Simulation summary

## the reaction CH2CH* + O* → CH2C* + OH* on Ru(10-15)
RPBE//rev-vdW-DF2 results
ETS − EIS, with the reactants adsorbed separately as the initial state: 1.28 eV

## conversion of surface-bound Al(CH₃)₃F and MoO₂F into surface-bound Al(CH₃)₂F and MoO₂(CH₃)F on Mo(110)
rev-vdW-DF2 results
remark: this method missed its lab check; close to its periodic image, so may depend on the cell's size; only an estimate, as no saddle converged
ETS − EIS, with the reactants adsorbed separately as the initial state: 0.12 eV